Simulation summary

ordered Sr0.5Ca1.5HfSnO6 in No. 81 | MACE-MPA-0 (machine-learned potential) (remark: doubtful: the cell and its end members may not have kept one structure) | mixing energy relative to Sr2HfSnO6 and Ca2HfSnO6 in the I4/m structure: 2.264 meV/atom